r2SCAN, for the best-conducting or the mean polarisation run on GaCu₃S₄ [P-43m] finished: lowest plasmon energy (best-conducting or mean polarization) = 1.94 eV
r2SCAN, for the best-conducting or the mean polarisation run on AlPd₂Sr₂ [Immm] finished: lowest plasmon energy (best-conducting or mean polarization) = 7.37 eV
r2SCAN, for the best-conducting or the mean polarisation run on Bi₆Nd₁₄O₁₅ [Immm] finished: lowest plasmon energy (best-conducting or mean polarization) = 2.03 eV
PBEsol, for the best-conducting or the mean polarisation run on GaIn₈Ag₃ [P422], wavelength: 633, thickness: 10 finished: lowest plasmon energy (best-conducting or mean polarization) = 10.69 eV